Computed values

[PBEsol ΔSCF on HSE06 geometries] a-HfO2 on a-In3GaZn2O8, Hf atom (bonded to 6 O at 2.00 to 2.27 Å; 3.1 Å from the defect's centre; 4.4 Å into the amorphous HfO2 from the interface) at an O vacancy (charge +2; 5.5 Å into the amorphous HfO2 from the interface) in a stack (remark: atoms' shifts narrowly missed their lab check; one small model of the interface; includes a wider rearrangement of the stack; atoms move off their sites; the frozen core made Hf's shifts 21% too large in test molecules): final-state relaxation contribution to the Hf 4f BE shift vs. the same atom with no defect = -0.03 eV